DFT results

MgZn3Se4 in P-43m, Fe on Zn's site, an ordered alloy
functional: DD-RSH-CAM
remark: this method missed its lab check on levels
zero-phonon line for electron capture in charge state +1: 2.62 eV
Franck–Condon relaxation energy on electron trapping by the +1 charge state: 0.34 eV
mean phonon energy of the q → q − 1 electron-capture transition with q = +1: 28 meV
lower bound on the HR factor for electron capture at charge +1: 11.9
classical barrier for nonradiative electron capture in the +1 charge state: 3.87 eV
peak photon energy emitted if electron capture by the +1 charge state is radiative: 2.28 eV